Within r2SCAN, TlInBr2Cl (space group P1, #1) is found to have a Debye temperature from elastic constants of 87.46 K.
Within PBEsol, BeAg2GeS4 (space group I-42m, #121) is found to have a Debye temperature from elastic constants of 300.5 K.